DFT results

Within r2SCAN with HSE06 band edges, Si on Al's site in BaAl(BO3)F2 [P-62c] (in the growth that favours it most) (remark: further charges may be stable) is found to have a formation energy at the VBM for charge state +1 of -3.91 eV, a formation energy at the VBM for charge state 0 of 3.50 eV and a formation energy at the VBM for charge state -1 of 9.00 eV.